Simulation summary

Calculations on thermal atomic layer deposition of Ru on Ru(0001) from Ru3(CO)12 and O3, with Ru3(CO)12 dosed first (doses: 10 Pa for 2 s then 100 Pa for 10 s, with 5 s purges) with a mean-field microkinetic model on rev-vdW-DF2 (worse than guessing on published processes) (remark: this model missed its lab check; the model has no sink for the precursor's carbon, so any that stays limits growth; unlimited, CVD-like growth from an endless supply of gas) yield a net Ru GPC at 100 °C of 5.0 atoms/nm² and a net Ru GPC at 200 °C of 1200 atoms/nm².